crystal	space group	system	method	remark	result
rhombohedral Bi	R-3m	at 1.5 GPa	r²SCAN+rVV10	doubtful	average DOS within approximately ±0.2 eV of the Fermi level 0.050 states/eV per atom
C54 TiSi2	Fddd	-	PBEsol	-	average DOS within approximately ±0.2 eV of the Fermi level 0.363 states/eV per atom
tungsten carbide (WC)	R3m	-	optB88-vdW	-	average DOS within approximately ±0.2 eV of the Fermi level 0.439 states/eV per atom; avg. Fermi velocity vF 4.330 10⁵ m/s
ordered Hf0.5Ti0.5Ge	Amm2	-	WC	-	average DOS within approximately ±0.2 eV of the Fermi level 0.444 states/eV per atom; avg. Fermi velocity vF 4.075 10⁵ m/s
cadmium tin copper oxide (CdSn2CuO4)	P4mm	at 3 GPa	rev-vdW-DF2	doubtful	average DOS within approximately ±0.2 eV of the Fermi level 0.145 states/eV per atom
tetragonal BaFe2As2	I4/mmm	-	WC	-	average DOS within approximately ±0.2 eV of the Fermi level 0.678 states/eV per atom
Cu	-	-	AM05	-	average DOS within approximately ±0.2 eV of the Fermi level 0.302 states/eV per atom
rock salt ZrO	-	-	LDA	doubtful	average DOS within approximately ±0.2 eV of the Fermi level 0.434 states/eV per atom